First-principles data

Compound  Symmetry  Case  Theory  Remark  Result
PdRuFe4  Cmmm, no. 65  periodic 1/1 multilayer  PBE  -  average distance between Pd and its 14 nearest neighbours 2.782 Å
MgCdZn2S4  P3m1, no. 156  periodic 1/1 multilayer  HSE06  -  calculated band-gap energy 2.92 eV
BaNi2AsP  Cmmm, no. 65  periodic 1/1 multilayer  MACE-MPA-0 (machine-learned potential)  -  Hill-averaged shear modulus GH 29.21 GPa; Young's modulus (Voigt–Reuss–Hill average) 76.12 GPa
InGaSeTe  -  free-standing 2D crystal, bilayer, 0° twist, Se at the hollow site  PBE+D4  doubtful  electron affinity (EA) 3.74 eV